r²SCAN predicts that an O atom (bonded to 1 In and 3 Ga; to 1 In and 2 Ga without the defect; 2.87 Å from the defect) at an O vacancy (charge +2; the missing O was bonded to 2 In and 2 Ga; nearest metals Ga at 2.0 Å, Ga at 2.3 Å, In at 2.5 Å, In at 2.5 Å and Ga at 3.0 Å) in a-InGaZnO₄ cooled at a rate of 3 × 10¹² K/s (remark: such values missed their lab check; a learned potential made the glass) has a ¹⁷O C_Q of -3.05 MHz and an EFG tensor asymmetry of 0.74.

r²SCAN gives an O atom (bonded to 2 In and 1 Zn; 2.56 Å from the defect) at an O vacancy (charge +2; the missing O was bonded to 3 In; nearest metals In at 2.1 Å, In at 2.2 Å, In at 2.6 Å, In at 2.7 Å and Zn at 3.6 Å) in amorphous multicomponent oxide with In, Ga and Zn cations in a mole ratio of 3:1:2 (remark: such values missed their lab check; a learned potential made the glass) a ¹⁷O C_Q of 5.06 MHz and an EFG tensor asymmetry of 0.42.

r²SCAN gives an O atom (bonded to 2 In and 2 Zn; 2.44 Å from the defect) at an O vacancy holding two H (charge 0; as two H on metals; the missing O was bonded to 1 In, 1 Ga and 2 Zn; nearest metals In at 1.9 Å, Ga at 2.0 Å, Zn at 2.1 Å, Zn at 2.2 Å and Zn at 3.6 Å) in amorphous In-Ga-Zn oxide (In:Ga:Zn = 2:1:1) (remark: such values missed their lab check; a learned potential made the glass) a ¹⁷O C_Q of -1.69 MHz and an EFG tensor asymmetry of 0.88.